DFT results

| Formula | Case | Functional | Remark | Smallest bonded Cl–F distance [Å] | d_max(Cl–F) [Å] | Adsorbate–surface Cl–O bond length [Å] | Vertical distance above the highest heavy atom of the adsorbate-free surface [Å] |
|---|---|---|---|---|---|---|---|
| clean MgO(100) | Cl atom (bonded to 3 F, and to O of the surface) of intact adsorbed ClF3, coverage 0.71 per nm² | r2SCAN+rVV10 | at best metastable, as a reacted form is lower | 1.76 | 1.86 | 1.94 | 2.1 |